Computed values

Ag1 Nb8 in I4/mmm, under biaxial strain of +1% in the (001) plane, other dimensions fixed by PET-OMat-S (machine-learned potential) → E_strained − E_unstrained 3.888 meV/atom, mean biaxial stress (tension positive) 3.325 GPa
rhombohedral BiAlO3 in R3c, +1.6% biaxial strain in the (11-20) plane by optB88-vdW → E_strained − E_unstrained 4.628 meV/atom, mean biaxial stress (tension positive) 3.906 GPa